DFT results

When Zn4Pt5Nb (P4/mmm, #123) is calculated with r2SCAN, the unscreened plasma energy of free electrons is 5.90 eV, the least unscreened plasma energy over polarisations is 5.75 eV, the lowest plasmon is 18.72 eV, the plasmonic quality −ε1/ε2 at 633 nm is 0.42, the sunlight absorbed by an opaque piece is 35 % and the daylight through a 10 nm film is 25 %.

We ran r2SCAN on Cu13Mg3 (P4mm, #99) and found that its unscreened plasma energy of free electrons is 6.86 eV, its least unscreened plasma energy over polarisations is 5.70 eV, its lowest plasmon is 10.08 eV, its plasmonic quality −ε1/ε2 at 633 nm is 2.9, its sunlight absorbed by an opaque piece is 19 % and its daylight through a 10 nm film is 48 %.

When SrRh2As2 (P4/nmm) is calculated with r2SCAN, the unscreened plasma energy of free electrons is 4.12 eV, the least unscreened plasma energy over polarisations is 2.59 eV, the lowest plasmon is 16.77 eV, the plasmonic quality −ε1/ε2 at 633 nm is 0.34, the sunlight absorbed by an opaque piece is 43 % and the daylight through a 10 nm film is 39 %.

When ordered Mg0.5Zn0.5Al7 (Amm2, #38) is calculated with r2SCAN, the unscreened plasma energy of free electrons is 9.16 eV, the least unscreened plasma energy over polarisations is 8.74 eV, the lowest plasmon is 15.54 eV, the plasmonic quality −ε1/ε2 at 633 nm is 3.3, the sunlight absorbed by an opaque piece is 7 % and the daylight through a 10 nm film is 8 %.

When Al3Ga2Ag6 (R-3m, #166) is calculated with r2SCAN, the unscreened plasma energy of free electrons is 7.54 eV, the least unscreened plasma energy over polarisations is 6.04 eV, the lowest plasmon is 9.67 eV, the plasmonic quality −ε1/ε2 at 633 nm is 1.2, the sunlight absorbed by an opaque piece is 19 % and the daylight through a 10 nm film is 20 %.

When CuPt4Ba2Sb3 (P-4m2, #115) is calculated with r2SCAN, the unscreened plasma energy of free electrons is 4.00 eV, the least unscreened plasma energy over polarisations is 2.98 eV, the lowest plasmon is 12.23 eV, the sunlight absorbed by an opaque piece is 48 %, the daylight through a 10 nm film is 31 % and the width of hyperbolic range is 0.00 eV.

When IrNi2Ba (R-3m, #166) is calculated with r2SCAN, the unscreened plasma energy of free electrons is 3.30 eV, the least unscreened plasma energy over polarisations is 1.33 eV, the lowest plasmon is 9.10 eV, the plasmonic quality −ε1/ε2 at 633 nm is 0.25, the sunlight absorbed by an opaque piece is 44 % and the daylight through a 10 nm film is 29 %.

When Ni5Fe4 (I4/mmm, #139) is calculated with r2SCAN, the unscreened plasma energy of free electrons is 6.41 eV, the least unscreened plasma energy over polarisations is 6.30 eV, the lowest plasmon is 12.19 eV, the plasmonic quality −ε1/ε2 at 633 nm is 0.15, the sunlight absorbed by an opaque piece is 34 % and the daylight through a 10 nm film is 16 %.

We ran r2SCAN on Pt2AgSn (P4/mmm) and found that its unscreened plasma energy of free electrons is 6.16 eV, its least unscreened plasma energy over polarisations is 5.22 eV, its lowest plasmon is 20.06 eV, its plasmonic quality −ε1/ε2 at 633 nm is 0.03, its sunlight absorbed by an opaque piece is 41 % and its daylight through a 10 nm film is 26 %.

When AlZn11Ba (C2/m, #12) is calculated with r2SCAN, the unscreened plasma energy of free electrons is 5.20 eV, the least unscreened plasma energy over polarisations is 4.42 eV, the lowest plasmon is 11.63 eV, the plasmonic quality −ε1/ε2 at 633 nm is 0.60, the sunlight absorbed by an opaque piece is 25 % and the daylight through a 10 nm film is 10 %.

When Ga2AlSn (R-3m) is calculated with r2SCAN, the unscreened plasma energy of free electrons is 9.61 eV, the least unscreened plasma energy over polarisations is 8.36 eV, the lowest plasmon is 14.03 eV, the plasmonic quality −ε1/ε2 at 633 nm is 1.6, the sunlight absorbed by an opaque piece is 14 % and the daylight through a 10 nm film is 11 %.

When Bi2Zr6Te (Amm2, #38) is calculated with r2SCAN, the unscreened plasma energy of free electrons is 2.27 eV, the least unscreened plasma energy over polarisations is 2.20 eV, the lowest plasmon is 17.05 eV, the plasmonic quality −ε1/ε2 at 633 nm is 0.04, the sunlight absorbed by an opaque piece is 44 % and the daylight through a 10 nm film is 23 %.

When Ru5Nb2YB2 (Cmmm, #65) is calculated with r2SCAN, the unscreened plasma energy of free electrons is 2.79 eV, the least unscreened plasma energy over polarisations is 2.44 eV, the lowest plasmon is 14.07 eV, the sunlight absorbed by an opaque piece is 45 %, the daylight through a 10 nm film is 13 % and the width of hyperbolic range is 0.00 eV.

We ran r2SCAN on Ti4PdS8 (R-3m, #166) and found that its unscreened plasma energy of free electrons is 1.78 eV, its least unscreened plasma energy over polarisations is 1.42 eV, its lowest plasmon is 7.45 eV, its sunlight absorbed by an opaque piece is 61 %, its daylight through a 10 nm film is 36 % and its width of hyperbolic range is 0.00 eV.

We ran r2SCAN on ZnRhCaGe2 (I-4m2, #119) and found that its unscreened plasma energy of free electrons is 4.65 eV, its least unscreened plasma energy over polarisations is 4.50 eV, its lowest plasmon is 14.87 eV, its sunlight absorbed by an opaque piece is 44 %, its daylight through a 10 nm film is 38 % and its width of hyperbolic range is 0.00 eV.

When Sc6As2TeSe3 (C2/m, #12) is calculated with r2SCAN, the unscreened plasma energy of free electrons is 2.98 eV, the least unscreened plasma energy over polarisations is 2.18 eV, the lowest plasmon is 17.74 eV, the sunlight absorbed by an opaque piece is 56 %, the daylight through a 10 nm film is 63 % and the width of hyperbolic range is 0.00 eV.

When Au5La (P6/mmm, #191) is calculated with r2SCAN, the unscreened plasma energy of free electrons is 5.13 eV, the least unscreened plasma energy over polarisations is 3.85 eV, the lowest plasmon is 21.29 eV, the plasmonic quality −ε1/ε2 at 633 nm is 0.48, the sunlight absorbed by an opaque piece is 37 % and the daylight through a 10 nm film is 42 %.

When GaZn15 (P-6m2, #187) is calculated with r2SCAN, the unscreened plasma energy of free electrons is 7.91 eV, the least unscreened plasma energy over polarisations is 7.43 eV, the lowest plasmon is 12.86 eV, the plasmonic quality −ε1/ε2 at 633 nm is 0.32, the sunlight absorbed by an opaque piece is 23 % and the daylight through a 10 nm film is 6 %.

When SnLaSr (P63/mmc, #194) is calculated with r2SCAN, the unscreened plasma energy of free electrons is 3.28 eV, the least unscreened plasma energy over polarisations is 2.67 eV, the lowest plasmon is 8.95 eV, the sunlight absorbed by an opaque piece is 52 %, the daylight through a 10 nm film is 24 % and the width of hyperbolic range is 0.00 eV.

We ran r2SCAN on Nb2NiZn3 (P63/mmc) and found that its unscreened plasma energy of free electrons is 3.25 eV, its least unscreened plasma energy over polarisations is 3.17 eV, its lowest plasmon is 16.64 eV, its plasmonic quality −ε1/ε2 at 633 nm is 0.06, its sunlight absorbed by an opaque piece is 39 % and its daylight through a 10 nm film is 22 %.

When Hf4CuGe4 (C2/m) is calculated with r2SCAN, the unscreened plasma energy of free electrons is 3.25 eV, the least unscreened plasma energy over polarisations is 2.90 eV, the lowest plasmon is 18.45 eV, the sunlight absorbed by an opaque piece is 48 %, the daylight through a 10 nm film is 24 % and the width of hyperbolic range is 0.00 eV.

We ran r2SCAN on RuLa2B10 (Pbam, #55) and found that its unscreened plasma energy of free electrons is 2.22 eV, its least unscreened plasma energy over polarisations is 1.95 eV, its lowest plasmon is 17.08 eV, its sunlight absorbed by an opaque piece is 59 %, its daylight through a 10 nm film is 36 % and its width of hyperbolic range is 0.00 eV.

When HfScCa2P4 (P2/m, #10) is calculated with r2SCAN, the unscreened plasma energy of free electrons is 3.04 eV, the least unscreened plasma energy over polarisations is 2.33 eV, the lowest plasmon is 16.68 eV, the sunlight absorbed by an opaque piece is 61 %, the daylight through a 10 nm film is 42 % and the width of hyperbolic range is 0.00 eV.

When Al4RhSrSi2 (P4/mmm, #123) is calculated with r2SCAN, the unscreened plasma energy of free electrons is 3.54 eV, the least unscreened plasma energy over polarisations is 2.87 eV, the lowest plasmon is 15.44 eV, the sunlight absorbed by an opaque piece is 47 %, the daylight through a 10 nm film is 20 % and the width of hyperbolic range is 0.00 eV.

We ran r2SCAN on Ni4Rh (I4/m) and found that its unscreened plasma energy of free electrons is 5.45 eV, its plasmonic quality −ε1/ε2 at 633 nm is 0.60, its sunlight absorbed by an opaque piece is 27 %, its daylight through a 10 nm film is 16 %, its width of hyperbolic range is 0.00 eV and its mean interband ε2 from 800 to 2500 nm is 54.

When ErCdGa (P-62m) is calculated with r2SCAN, the unscreened plasma energy of free electrons is 1.80 eV, the least unscreened plasma energy over polarisations is 1.31 eV, the lowest plasmon is 12.41 eV, the sunlight absorbed by an opaque piece is 43 %, the daylight through a 10 nm film is 18 % and the width of hyperbolic range is 0.00 eV.

When In4PdNi (I4/mcm, #140) is calculated with r2SCAN, the unscreened plasma energy of free electrons is 5.93 eV, the least unscreened plasma energy over polarisations is 5.13 eV, the lowest plasmon is 12.28 eV, the plasmonic quality −ε1/ε2 at 633 nm is 0.38, the sunlight absorbed by an opaque piece is 30 % and the daylight through a 10 nm film is 25 %.

When Sc2RhAu6 (C2/m) is calculated with r2SCAN, the unscreened plasma energy of free electrons is 4.04 eV, the least unscreened plasma energy over polarisations is 3.81 eV, the lowest plasmon is 10.88 eV, the sunlight absorbed by an opaque piece is 43 %, the daylight through a 10 nm film is 20 % and the width of hyperbolic range is 0.00 eV.

We ran r2SCAN+rVV10 on Y8CAs3Se3 (R-3m, #166) and found that its unscreened plasma energy of free electrons is 3.05 eV, its lowest plasmon is 16.12 eV, its sunlight absorbed by an opaque piece is 63 %, its daylight through a 10 nm film is 63 %, its width of hyperbolic range is 0.00 eV and its mean interband ε2 from 800 to 2500 nm is 8.9.

We ran r2SCAN on Au10SrGe2 (Fmmm, #69) and found that its unscreened plasma energy of free electrons is 4.93 eV, its least unscreened plasma energy over polarisations is 4.36 eV, its plasmonic quality −ε1/ε2 at 633 nm is 0.84, its sunlight absorbed by an opaque piece is 29 %, its daylight through a 10 nm film is 26 % and its width of hyperbolic range is 0.00 eV.

We ran r2SCAN+rVV10 on Ca3Au2Bi2 (Cmmm) and found that its unscreened plasma energy of free electrons is 4.97 eV, its least unscreened plasma energy over polarisations is 3.54 eV, its lowest plasmon is 2.57 eV, its width of clear window above plasmon is 0.00 eV, its sunlight absorbed by an opaque piece is 43 % and its daylight through a 10 nm film is 32 %.

We ran r2SCAN on Zn8Cu4La (I4/mmm, #139) and found that its unscreened plasma energy of free electrons is 4.71 eV, its least unscreened plasma energy over polarisations is 4.55 eV, its lowest plasmon is 12.67 eV, its plasmonic quality −ε1/ε2 at 633 nm is 0.43, its sunlight absorbed by an opaque piece is 30 % and its daylight through a 10 nm film is 20 %.